1. Ba2MnPtN (P4/mmm), at p = 4 GPa: MACE-MPA-0 (machine-learned potential) volume 23 Å³/atom
2. ordered SnS0.5Te1.5 (P-3m1): PET-OMAD-S (machine-learned potential) (remark: doubtful: it includes the strain energy of another functional's geometry) ΔHf -0.2 eV/atom
3. CrIr2Zn (P4/mmm): MACE-MPA-0 (machine-learned potential) minimum optical phonon frequency ω_min at the Γ point (imaginary modes negative) 91.08 1/cm
4. Cu6Si (R-3m): r2SCAN+rVV10 density of states within about 0.2 eV of the Fermi energy 0.272 states/eV per atom
5. In5Al3As4Sb4 (R3m): PET-OMAD-S (machine-learned potential) elastic stiffness c44 20.52 GPa, ν_VRH 0.298, hardness (Vickers, empirical estimate) 3.509 GPa, longitudinal sound velocity vl (polycrystalline) 3.973 km s⁻¹, transverse acoustic velocity vT in polycrystalline form 2.131 km s⁻¹, Debye temperature from elastic constants 230.0 K
6. LaCuF6 (R-3): optB88-vdW+U+SOC magnetization M 0.2 μ_B/atom
7. Ba2Ag2Zn4GaPb (C2), under uniaxial strain of -2.4% in the [010] direction: PET-OMAD-S (machine-learned potential) strain energy 1.725 meV atom⁻¹, uniaxial stress (tension positive) -1.064 GPa
8. Bi5SnS5 (C2/m): PET-OMat-S (machine-learned potential) volume 29 Å³/atom
9. ordered AlP0.5As0.5 (R-3m), lattice fixed to that of Ga2PAs: PET-OMat-S+D3(BJ) (machine-learned potential) elastic stiffness c44 31.07 GPa, ν_VRH 0.289, longitudinal sound velocity vl (polycrystalline) 6.460 km s⁻¹, transverse acoustic velocity vT in polycrystalline form 3.517 km s⁻¹, Debye temperature from elastic constants 417.9 K
10. Cs2InF5 (P4/mmm): DFT-PBEsol electron effective mass m* 0.62 m_e
11. NaHg2GaS4 (I-42m), biaxially strained by +2.25% in the (001) plane: DFT-PBEsol directional harmonic mean hole mass ⟨1/mh*⟩⁻¹ 0.293 m_e, strain energy 2.759 meV atom⁻¹, half-trace of the in-plane stress tensor (compression negative) 0.824 GPa
12. LaAgSeSO8 (P3m1), biaxially strained by -2.4% in the (0001) plane: HSEsol computed minimum vertical band gap 4.933 eV
13. Ba2CuB2O6 (R-3m): SOGGA ΔHf -2.3 eV/atom
14. RhNiCu2Al4 (Immm): DFT-PBEsol volume 13 Å³/atom
15. tetragonal ZrO2, [001]–[110] shear strain: +2.25%: MS1 strain energy 0.313 meV atom⁻¹, τ 0.384 GPa
16. AmO2 (Fm-3m): HSE12 highest spin magnetic moment among all atomic sites 5.006 μ_B
17. ZnIn5 (Cmmm): vdW-DF3-opt1 density of states within about 0.2 eV of the Fermi energy 0.452 states/eV per atom
18. Sr2UCdO6 (Fm-3m): MACE-MPA-0 (machine-learned potential) ΔHf -2.8 eV/atom
19. C28H16N2 (C2/c), +2.4% shear strain between [010] and [001]: r2SCAN+D3(BJ) strain energy 0.055 meV atom⁻¹, τ 0.021 GPa
20. Pd3Bi (I4/mmm): DFT-HSE06 computed band gap 0.0 eV
21. Ta3Cu2Al4 (C2/m): PET-OMAD-S (machine-learned potential) ΔHf -0.2 eV/atom
22. ZrCr6Ge6 (P6/mmm), under uniaxial strain of -2.25% in the [0001] direction: DFT-r2SCAN mean transverse normal strain 0.505 %
23. TaRu (Imma): BEEF-vdW density of states within about 0.2 eV of the Fermi energy 0.650 states/eV per atom, Fermi velocity averaged over the Fermi surface 4.089 10⁵ m/s
24. Fe4IrPdSi2 (P-4m2): PET-OMat-S (machine-learned potential) VRH shear modulus G 57.95 GPa, Hill-averaged Young's modulus 157.6 GPa, elastic stiffness c11 284.4 GPa, elastic stiffness c12 115.2 GPa, elastic stiffness c13 165.2 GPa, elastic stiffness c33 229.8 GPa